Relaxed structures from a DFT study of these cases:
- SiH3(NSi2H6) adsorbed on a full inhibitor layer of butanethiol (bound by BuSH → C4H9S* + ½ H2; 6.1 per nm²) on bare Cu(111)
- the reaction SiH3(NSi2H6) → SiH2(NSi2H6)* + H* at a full inhibitor layer of butanethiol (bound by BuSH → C4H9S* + ½ H2; 6.1 per nm²) on bare Cu(111)
- the reaction SiH3(NSi2H6) → SiH3* + NSi2H6* at a full inhibitor layer of butanethiol (bound by BuSH → C4H9S* + ½ H2; 6.1 per nm²) on bare Cu(111)
- the reaction [C4H9S]* + SiH3(NSi2H6) → NSi2H6* + [C4H9S]SiH3 at a full inhibitor layer of butanethiol (bound by BuSH → C4H9S* + ½ H2; 6.1 per nm²) on bare Cu(111)
- SiH3(NSi2H6) adsorbed on a full inhibitor layer of butanethiol (bound by BuSH → C4H9S* + ½ H2; 6.1 per nm²), less one molecule per cell, on bare Cu(111)
- the reaction SiH3(NSi2H6) → SiH2(NSi2H6)* + H* at a full inhibitor layer of butanethiol (bound by BuSH → C4H9S* + ½ H2; 6.1 per nm²), less one molecule per cell, on bare Cu(111)
- the reaction SiH3(NSi2H6) → SiH3* + NSi2H6* at a full inhibitor layer of butanethiol (bound by BuSH → C4H9S* + ½ H2; 6.1 per nm²), less one molecule per cell, on bare Cu(111)
- the reaction [C4H9S]* + SiH3(NSi2H6) → NSi2H6* + [C4H9S]SiH3 at a full inhibitor layer of butanethiol (bound by BuSH → C4H9S* + ½ H2; 6.1 per nm²), less one molecule per cell, on bare Cu(111)

They can include metastable forms and reference structures, such as a clean host or a free molecule. Learned potentials proposed many of the starting structures, and made any amorphous part.

A slab (C32Cu108H81NS8Si3), relaxed in r2SCAN+rVV10 with the first 54 atoms held:
233
Lattice="13.0813 0 0 -6.5407 11.3288 0 0 0 30" pbc="T T F"
Cu 2.907 0 6
Cu 7.267 0 6
Cu 11.628 0 6
Cu 0.727 1.259 6
Cu 5.087 1.259 6
Cu 9.448 1.259 6
Cu -1.454 2.518 6
Cu 2.907 2.518 6
Cu 7.267 2.518 6
Cu 0.727 3.776 6
Cu 5.087 3.776 6
Cu 9.448 3.776 6
Cu -1.454 5.035 6
Cu 2.907 5.035 6
Cu 7.267 5.035 6
Cu -3.634 6.294 6
Cu 0.727 6.294 6
Cu 5.087 6.294 6
Cu -1.454 7.553 6
Cu 2.907 7.553 6
Cu 7.267 7.553 6
Cu -3.634 8.811 6
Cu 0.727 8.811 6
Cu 5.087 8.811 6
Cu -5.814 10.07 6
Cu -1.453 10.07 6
Cu 2.907 10.07 6
Cu 1.454 0 8.056
Cu 5.814 0 8.056
Cu 10.174 0 8.056
Cu -0.727 1.259 8.056
Cu 3.634 1.259 8.056
Cu 7.994 1.259 8.056
Cu 1.454 2.518 8.056
Cu 5.814 2.518 8.056
Cu 10.174 2.518 8.056
Cu -0.727 3.776 8.056
Cu 3.634 3.776 8.056
Cu 7.994 3.776 8.056
Cu -2.907 5.035 8.056
Cu 1.454 5.035 8.056
Cu 5.814 5.035 8.056
Cu -0.727 6.294 8.056
Cu 3.634 6.294 8.056
Cu 7.994 6.294 8.056
Cu -2.907 7.553 8.056
Cu 1.454 7.553 8.056
Cu 5.814 7.553 8.056
Cu -5.087 8.811 8.056
Cu -0.727 8.811 8.056
Cu 3.634 8.811 8.056
Cu -2.907 10.07 8.056
Cu 1.454 10.07 8.056
Cu 5.814 10.07 8.056
Cu 6.543 1.244 10.132
Cu 10.882 1.215 10.127
Cu 2.181 1.279 10.137
Cu -0.021 2.498 10.078
Cu 4.348 2.512 10.139
Cu 8.732 2.5 10.097
Cu 2.158 3.736 10.084
Cu 6.552 3.752 10.101
Cu 10.893 3.757 10.08
Cu -0.028 5.026 10.106
Cu 4.389 5.028 10.093
Cu 8.719 5.022 10.138
Cu -2.191 6.288 10.083
Cu 2.176 6.255 10.096
Cu 6.553 6.289 10.106
Cu -0.013 7.545 10.083
Cu 4.376 7.534 10.129
Cu 8.721 7.534 10.106
Cu -2.203 8.817 10.116
Cu 2.169 8.768 10.138
Cu 6.533 8.8 10.144
Cu -4.377 10.072 10.084
Cu -0.003 10.06 10.12
Cu 4.359 10.066 10.132
Cu -2.17 11.309 10.102
Cu 2.177 11.278 10.114
Cu 6.532 11.312 10.13
Cu 2.894 0.003 12.081
Cu 11.571 2.519 12.075
Cu 7.302 2.561 12.144
Cu 0.692 3.769 12.106
Cu 2.939 4.938 12.062
Cu -1.457 5.034 12.14
Cu 0.724 6.284 12.107
Cu -1.489 7.531 12.08
Cu 9.438 1.204 12.155
Cu 0.78 1.286 12.152
Cu 5.143 1.252 12.15
Cu 9.461 3.725 12.152
Cu 5.172 3.755 12.168
Cu 7.302 5.037 12.156
Cu -3.621 6.339 12.168
Cu 5.124 6.339 12.179
Cu 2.922 7.461 12.165
Cu 7.287 7.509 12.172
Cu -3.641 8.837 12.15
Cu 0.743 8.79 12.173
Cu 5.112 8.815 12.189
Cu 2.883 9.987 12.174
Cu -5.793 10.133 12.166
Cu -1.476 10.096 12.183
Cu 0.745 11.261 12.17
Cu 5.093 11.314 12.267
Cu 2.933 2.529 12.47
H 3.788 3.885 13.075
H 3.404 6.891 13.626
H 0.372 6.317 13.699
H 0.221 3.98 13.776
S -0.582 1.326 13.934
S 7.938 1.328 13.933
S -2.9 5.043 13.933
S 7.958 8.821 13.94
S -0.698 8.932 13.938
S 3.934 0.963 14.021
S 5.975 5.123 14.012
S 4.156 9.691 14.064
Si 1.708 3.69 14.184
Si 1.882 6.624 14.163
N 2.121 5.145 15.072
H 9.715 2.364 15.194
H 1.706 2.654 15.24
H -1.097 6.008 15.211
H 7.782 6.147 15.248
H 1.72 7.705 15.159
H 1.103 0.367 15.341
H 9.733 0.593 15.343
H -1.098 4.229 15.3
H 7.855 4.383 15.305
H 4.186 7.569 15.29
H -3.304 7.971 15.273
H -3.376 9.743 15.306
H 1 9.986 15.279
C 9.094 1.481 15.373
H 4.231 2.964 15.377
C -1.724 5.124 15.362
C 7.189 5.243 15.399
C -3.971 8.829 15.392
C -0.073 9.831 15.425
H -0.565 10.806 15.428
H 6.106 10.809 15.445
C 0.019 0.473 15.452
C 4.528 1.919 15.494
H 5.621 1.88 15.453
H 5.642 8.532 15.516
C 4.549 8.581 15.487
H 0.113 2.26 16.634
H 0.144 8.063 16.619
H 7.605 0.733 16.721
C -0.359 1.273 16.684
H 11.642 1.448 16.684
C 8.302 1.574 16.666
H 7.685 2.481 16.654
C -2.472 5.181 16.677
C 6.438 5.244 16.717
H -3.118 6.066 16.695
H 7.707 7.868 16.706
C -4.763 8.777 16.688
H -1.443 8.8 16.71
C -0.374 9.027 16.676
H 2.876 9.113 16.722
H -5.464 9.616 16.716
H 4.209 0.226 16.77
C 3.978 1.298 16.765
H 2.884 1.376 16.762
H 9.942 4.316 16.75
H 5.778 4.372 16.75
Si 2.29 5.161 16.787
H 5.784 6.12 16.759
C 3.971 9.159 16.767
H 4.232 10.222 16.831
H 3.701 5.179 17.241
H 1.659 3.952 17.382
H 1.644 6.374 17.361
H -0.864 4.328 17.819
H -0.866 6.079 17.79
H 1.121 0.348 17.945
H 9.813 0.669 17.898
C 9.189 1.57 17.908
H 9.883 2.418 17.864
H 7.99 4.342 17.907
C -1.52 5.204 17.869
C 7.345 5.226 17.943
H 8.022 6.085 17.918
H -3.172 7.98 17.901
C -3.874 8.821 17.928
H -3.261 9.729 17.898
H 1.101 10.007 17.901
C 0.051 0.586 17.983
C 4.536 1.943 18.03
H 5.629 1.865 18.024
H 4.304 3.013 18.021
H 4.209 7.382 17.961
C 4.469 8.444 18.019
H 5.565 8.49 18.046
C 0.037 9.746 17.957
H -0.503 10.697 18.033
H 6.071 10.954 18.069
H 0.329 7.958 19.148
C -0.238 1.446 19.207
C 8.395 1.623 19.207
H 0.307 2.392 19.155
C -2.249 5.223 19.207
C 6.555 5.232 19.245
C -4.667 8.784 19.229
C -0.218 8.903 19.2
H 4.196 0.239 19.335
H 7.735 0.756 19.297
C 3.974 1.309 19.296
H 2.888 1.422 19.341
H 11.779 1.683 19.277
H 7.772 2.519 19.254
H 10.197 4.34 19.324
H 5.903 4.357 19.311
H -2.892 6.102 19.298
H 5.92 6.118 19.314
H 7.81 7.876 19.299
H -1.28 8.663 19.3
H 2.803 8.954 19.31
C 3.892 9.043 19.295
H -5.344 9.638 19.301
H 4.138 10.105 19.38
H -1.544 5.239 20.04
H 0.054 0.941 20.131
H 9.055 1.63 20.077
H 7.217 5.223 20.115
H -4.005 8.81 20.097
H 0.095 9.422 20.109
H 4.394 1.768 20.193
H 4.28 8.54 20.184

A slab (C32Cu108H81NS8Si3), relaxed in r2SCAN+rVV10 with the first 54 atoms held:
233
Lattice="13.0813 0 0 -6.5407 11.3288 0 0 0 30" pbc="T T F"
Cu 2.907 0 6
Cu 7.267 0 6
Cu 11.628 0 6
Cu 0.727 1.259 6
Cu 5.087 1.259 6
Cu 9.448 1.259 6
Cu -1.454 2.518 6
Cu 2.907 2.518 6
Cu 7.267 2.518 6
Cu 0.727 3.776 6
Cu 5.087 3.776 6
Cu 9.448 3.776 6
Cu -1.454 5.035 6
Cu 2.907 5.035 6
Cu 7.267 5.035 6
Cu -3.634 6.294 6
Cu 0.727 6.294 6
Cu 5.087 6.294 6
Cu -1.454 7.553 6
Cu 2.907 7.553 6
Cu 7.267 7.553 6
Cu -3.634 8.811 6
Cu 0.727 8.811 6
Cu 5.087 8.811 6
Cu -5.814 10.07 6
Cu -1.453 10.07 6
Cu 2.907 10.07 6
Cu 1.454 0 8.056
Cu 5.814 0 8.056
Cu 10.174 0 8.056
Cu -0.727 1.259 8.056
Cu 3.634 1.259 8.056
Cu 7.994 1.259 8.056
Cu 1.454 2.518 8.056
Cu 5.814 2.518 8.056
Cu 10.174 2.518 8.056
Cu -0.727 3.776 8.056
Cu 3.634 3.776 8.056
Cu 7.994 3.776 8.056
Cu -2.907 5.035 8.056
Cu 1.454 5.035 8.056
Cu 5.814 5.035 8.056
Cu -0.727 6.294 8.056
Cu 3.634 6.294 8.056
Cu 7.994 6.294 8.056
Cu -2.907 7.553 8.056
Cu 1.454 7.553 8.056
Cu 5.814 7.553 8.056
Cu -5.087 8.811 8.056
Cu -0.727 8.811 8.056
Cu 3.634 8.811 8.056
Cu -2.907 10.07 8.056
Cu 1.454 10.07 8.056
Cu 5.814 10.07 8.056
Cu 6.52 1.247 10.131
Cu 10.871 1.242 10.117
Cu 2.165 1.251 10.125
Cu -0.005 2.504 10.063
Cu 4.368 2.515 10.122
Cu 8.709 2.516 10.081
Cu 2.192 3.76 10.11
Cu 6.523 3.772 10.129
Cu 10.907 3.762 10.098
Cu 0.005 5.041 10.114
Cu 4.347 5.028 10.094
Cu 8.702 5.024 10.09
Cu -2.189 6.278 10.101
Cu 2.173 6.304 10.133
Cu 6.532 6.298 10.113
Cu 4.352 7.538 10.1
Cu 8.71 7.532 10.086
Cu -2.209 8.809 10.085
Cu 2.167 8.806 10.131
Cu 6.517 8.804 10.122
Cu -4.353 10.048 10.107
Cu -0.009 10.054 10.111
Cu 4.356 10.067 10.091
Cu -2.173 11.307 10.113
Cu 2.167 11.314 10.09
Cu 6.543 11.306 10.092
Cu -0.012 7.526 10.158
Cu 0.705 1.229 12.147
Cu 9.417 1.278 12.141
Cu 11.622 2.522 12.11
Cu 7.244 2.598 12.135
Cu 0.747 3.733 12.066
Cu 9.507 3.756 12.096
Cu -1.404 5.03 12.129
Cu 2.885 5.043 12.125
Cu 5.084 6.322 12.143
Cu 7.249 7.519 12.142
Cu -5.797 10.104 12.133
Cu 2.902 10.15 12.127
Cu 0.692 11.248 12.138
Cu -3.629 11.259 12.117
Cu 5.091 11.267 12.127
Cu 5.091 1.241 12.178
Cu 2.89 2.545 12.168
Cu 5.078 3.788 12.205
Cu 7.244 5.074 12.161
Cu 9.441 6.232 12.151
Cu 2.923 7.537 12.174
Cu -1.489 7.566 12.169
Cu -3.671 8.776 12.231
Cu 0.739 8.797 12.188
Cu 5.081 8.81 12.161
Cu -1.464 10.018 12.192
Cu 0.775 6.328 12.274
H -2.921 7.439 13.024
H 0.79 3.358 13.656
S 7.827 1.278 13.847
H -1.523 4.895 13.804
S 12.061 1.21 13.932
S 3.603 1.327 13.916
S 8.693 4.779 13.929
S 3.592 8.971 13.926
S 4.626 5.164 13.999
S 7.641 8.888 13.96
H 0.891 8.789 14.073
Si -0.049 4.585 14.208
N 0.955 5.928 14.219
Si -0.633 8.952 14.158
H -1.066 7.645 14.74
H -2.832 6.382 14.869
H 9.625 2.23 15.114
H 6.454 6.242 15.137
H -3.832 10.257 15.124
H 0.907 1.949 15.209
H 4.634 3.071 15.16
H -3.397 8.55 15.233
H 5.357 9.951 15.216
H 0.704 0.195 15.265
C 0.176 1.148 15.341
C 8.913 1.433 15.331
H 6.512 4.488 15.325
C 9.415 5.812 15.278
C -4.226 9.255 15.309
H 9.457 0.488 15.388
H 5.449 1.508 15.414
C 4.487 2.015 15.385
C 5.857 5.36 15.379
H 5.268 8.203 15.44
C 4.678 9.121 15.417
H -0.351 3.988 15.549
H 8.63 6.513 15.571
H 2.932 6.993 15.63
Si 1.771 6.096 15.697
S -0.894 10.302 15.82
H 10.541 4.171 16.064
H 2.223 4.778 16.248
C 9.878 4.958 16.44
H 7.625 2.694 16.492
H 3.193 0.833 16.631
C -0.593 1.291 16.643
C 8.102 1.711 16.581
H -1.215 2.191 16.594
C -4.938 9.148 16.644
H 7.288 0.985 16.653
C 3.688 1.809 16.657
H 2.897 2.564 16.715
H 7.673 8.161 16.728
H 0.76 8.748 16.659
C 3.909 9.313 16.712
H 7.321 9.869 16.674
H 3.396 10.279 16.704
H 11.794 0.452 16.751
C 5.22 5.472 16.75
H 4.634 6.392 16.829
H 0.864 6.628 16.772
H 3.128 8.554 16.805
H 9.025 4.457 16.908
H 4.514 4.651 16.908
H -1.687 6.389 16.945
C 0.225 9.592 17.094
H 0.967 10.362 17.327
C -2.449 5.797 17.467
H 6.872 4.523 17.746
H 6.997 6.266 17.682
H 1.038 0.551 17.844
C 8.962 1.653 17.84
H 0.919 2.294 17.788
H 9.752 2.409 17.783
C 6.287 5.445 17.843
H -3.18 8.66 17.756
C -4.01 9.365 17.83
H -3.552 10.357 17.763
H 9.479 0.688 17.878
H 5.269 1.029 17.871
C 0.321 1.379 17.861
C 4.577 1.877 17.897
H 5.203 2.775 17.857
H -3.14 6.513 17.928
H 5.414 8.293 17.863
C 4.838 9.224 17.922
H 5.577 10.028 17.879
H -1.071 4.254 18.088
H -1.181 8.338 18.109
C -0.517 9.173 18.349
C -1.782 4.951 18.54
H -1.162 9.994 18.689
C 8.152 1.842 19.116
H 7.636 2.806 19.121
H -2.519 4.368 19.101
H 1.022 7.908 19.15
H 7.389 1.064 19.213
C -0.445 1.37 19.178
C 3.783 1.859 19.195
H -1.148 2.204 19.23
C 5.699 5.533 19.244
C -4.717 9.199 19.169
C 4.097 9.283 19.248
H 12.06 0.449 19.295
H 3.17 0.956 19.271
H 3.107 2.717 19.254
H -1.229 5.568 19.252
H 7.904 8.21 19.25
H 3.398 8.449 19.343
H -5.512 9.939 19.295
H 3.518 10.206 19.338
H 5.02 4.698 19.434
H 5.129 6.456 19.375
C 0.418 8.762 19.479
H 1.121 9.576 19.685
H 0.233 1.449 20.031
H 8.789 1.799 20.002
H 6.479 5.511 20.008
H -4.02 9.313 20.002
H 4.442 1.89 20.066
H 4.79 9.241 20.092
H -1.053 7.597 20.568
C -0.341 8.406 20.75
H -0.909 9.266 21.116
H 0.332 8.086 21.548

A slab (C28Cu108H69NS7Si2), relaxed in r2SCAN+rVV10 with the first 54 atoms held:
215
Lattice="13.0813 0 0 -6.5407 11.3288 0 0 0 30" pbc="T T F"
Cu 2.907 0 6
Cu 7.267 0 6
Cu 11.628 0 6
Cu 0.727 1.259 6
Cu 5.087 1.259 6
Cu 9.448 1.259 6
Cu -1.454 2.518 6
Cu 2.907 2.518 6
Cu 7.267 2.518 6
Cu 0.727 3.776 6
Cu 5.087 3.776 6
Cu 9.448 3.776 6
Cu -1.454 5.035 6
Cu 2.907 5.035 6
Cu 7.267 5.035 6
Cu -3.634 6.294 6
Cu 0.727 6.294 6
Cu 5.087 6.294 6
Cu -1.454 7.553 6
Cu 2.907 7.553 6
Cu 7.267 7.553 6
Cu -3.634 8.811 6
Cu 0.727 8.811 6
Cu 5.087 8.811 6
Cu -5.814 10.07 6
Cu -1.453 10.07 6
Cu 2.907 10.07 6
Cu 1.454 0 8.056
Cu 5.814 0 8.056
Cu 10.174 0 8.056
Cu -0.727 1.259 8.056
Cu 3.634 1.259 8.056
Cu 7.994 1.259 8.056
Cu 1.454 2.518 8.056
Cu 5.814 2.518 8.056
Cu 10.174 2.518 8.056
Cu -0.727 3.776 8.056
Cu 3.634 3.776 8.056
Cu 7.994 3.776 8.056
Cu -2.907 5.035 8.056
Cu 1.454 5.035 8.056
Cu 5.814 5.035 8.056
Cu -0.727 6.294 8.056
Cu 3.634 6.294 8.056
Cu 7.994 6.294 8.056
Cu -2.907 7.553 8.056
Cu 1.454 7.553 8.056
Cu 5.814 7.553 8.056
Cu -5.087 8.811 8.056
Cu -0.727 8.811 8.056
Cu 3.634 8.811 8.056
Cu -2.907 10.07 8.056
Cu 1.454 10.07 8.056
Cu 5.814 10.07 8.056
Cu 6.531 1.246 10.129
Cu 10.885 1.247 10.14
Cu 2.16 1.254 10.117
Cu -0.004 2.514 10.087
Cu 4.359 2.507 10.097
Cu 8.723 2.509 10.096
Cu 2.181 3.765 10.125
Cu 6.544 3.753 10.099
Cu 10.906 3.755 10.093
Cu -0.021 5.031 10.14
Cu 4.365 5.019 10.121
Cu 8.711 5.02 10.124
Cu -2.187 6.297 10.093
Cu 2.165 6.272 10.107
Cu 6.541 6.298 10.111
Cu -0.01 7.531 10.095
Cu 4.36 7.524 10.091
Cu 8.704 7.525 10.105
Cu -2.186 8.802 10.111
Cu 2.138 8.797 10.09
Cu 6.533 8.8 10.103
Cu -4.382 10.073 10.093
Cu -0.01 10.072 10.11
Cu 4.361 10.073 10.092
Cu -2.184 11.309 10.111
Cu 2.17 11.313 10.077
Cu 6.535 11.302 10.113
Cu 0.707 1.244 12.131
Cu 5.136 1.238 12.146
Cu -1.454 2.546 12.147
Cu 2.883 2.557 12.143
Cu 5.1 3.704 12.133
Cu 9.461 3.693 12.128
Cu 0.711 3.776 12.132
Cu -1.477 5.037 12.141
Cu 7.282 5.047 12.137
Cu 2.938 5.064 12.141
Cu 2.896 7.572 12.093
Cu -3.635 8.818 12.089
Cu 5.044 8.807 12.097
Cu 2.903 10.019 12.092
Cu -3.665 11.27 12.123
Cu 9.424 1.202 12.157
Cu 7.302 2.558 12.152
Cu 0.727 6.308 12.169
Cu -3.633 6.365 12.151
Cu 5.066 6.39 12.173
Cu -1.446 7.517 12.153
Cu 7.274 7.548 12.192
Cu 0.726 8.79 12.157
Cu -5.815 10.072 12.19
Cu -1.458 10.096 12.188
Cu 5.045 11.233 12.189
Cu 0.762 11.251 12.165
S 3.667 1.327 13.845
H 0.755 3.794 13.844
S 12.266 1.229 13.904
H 2.912 5.016 13.866
S 5.771 5.046 13.859
S 10.021 5.017 13.875
S 7.686 1.257 13.964
H 0.805 6.212 13.974
S -0.868 8.81 13.979
S 7.204 8.811 14.066
Si 1.516 4.953 14.534
H 1.428 8.522 14.786
H -3.825 7.855 14.945
H -3.754 9.624 14.937
H 0.992 0.216 15.12
H 1.13 1.992 15.111
H 9.712 2.021 15.059
H 9.511 0.268 15.197
H 5.215 2.501 15.246
H -1.204 4.222 15.198
H -1.349 5.994 15.243
H 7.503 6.005 15.204
C -4.39 8.765 15.169
C 0.543 9.033 15.175
H 0.737 10.11 15.175
C 0.448 1.153 15.261
C 8.994 1.227 15.278
C -1.902 5.054 15.315
H 7.442 4.241 15.363
C 6.838 5.153 15.362
C 4.263 2.011 15.46
H 3.527 2.761 15.765
H 5.146 0.174 16.128
N 1.503 4.713 16.13
C 4.405 0.902 16.482
H 0.109 7.426 16.531
C 0.153 8.522 16.549
H 3.454 0.364 16.568
C -0.228 1.239 16.613
C 8.337 1.408 16.634
H -0.862 2.133 16.64
H 9.848 4.007 16.636
C -2.682 4.955 16.61
C 6.005 5.298 16.62
H 9.642 5.747 16.639
H 5.449 6.242 16.585
C -4.865 8.79 16.612
H 7.515 0.689 16.738
H 7.874 2.401 16.683
H 5.255 4.502 16.67
H 12.194 0.374 16.752
H 7.511 7.966 16.774
H -0.854 8.877 16.798
H -5.434 9.71 16.79
H -3.158 7.767 17.444
H 2.139 8.626 17.383
H -3.011 9.51 17.428
H 1.449 2.178 17.561
Si 2.168 5.077 17.612
C -3.718 8.695 17.613
C 1.131 8.978 17.628
H 1.176 10.073 17.629
H 9.785 0.248 17.722
H 1.427 0.429 17.734
C 0.79 1.322 17.746
H 10.124 1.965 17.702
H 2.854 6.406 17.716
C 9.313 1.235 17.793
C 4.803 1.451 17.85
H 5.749 1.996 17.762
H -0.99 4.295 17.76
C -1.768 5.062 17.825
H -1.232 6.016 17.79
H 7.642 6.035 17.814
H 7.433 4.303 17.888
C 6.88 5.25 17.871
H 3.195 4.084 18.06
H 4.058 2.185 18.17
H -0.899 10.917 18.578
H 1.146 5.065 18.707
C 4.93 0.354 18.896
H 0.749 7.386 19.048
C 0.731 8.477 19.009
C 8.628 1.383 19.145
C 0.124 1.461 19.108
C -2.528 4.943 19.138
C -4.208 8.75 19.053
H -2.572 11.19 19.063
H -0.482 2.37 19.154
H 8.136 2.356 19.234
H 10.034 3.983 19.21
H 5.341 4.601 19.25
C 6.076 5.402 19.154
H -3.281 5.731 19.23
H 5.53 6.349 19.163
H -4.743 9.684 19.249
H 7.863 0.615 19.282
H 12.547 0.612 19.313
H 8.184 7.929 19.267
H -0.28 8.803 19.266
H -3.38 8.684 19.762
H 1.409 8.848 19.781
H 5.27 0.75 19.854
H 0.863 1.516 19.91
H 9.343 1.295 19.966
H -1.853 5.023 19.992
H 6.724 5.377 20.033

A molecule (C4H12SSi), relaxed in r2SCAN+rVV10:
18
C4H12SSi
C -0.826 1.421 2.676
C 0.091 0.798 1.633
C -0.676 0.289 0.417
C 0.248 -0.335 -0.617
S -0.731 -0.922 -2.056
H -1.377 2.266 2.258
H -1.559 0.695 3.035
H -0.265 1.782 3.538
H 0.652 -0.029 2.08
H 0.835 1.534 1.309
H -1.419 -0.45 0.732
H -1.23 1.113 -0.042
H 0.784 -1.184 -0.189
H 0.98 0.396 -0.966
Si 0.849 -1.702 -3.237
H 1.572 -2.785 -2.52
H 0.233 -2.238 -4.472
H 1.838 -0.648 -3.579
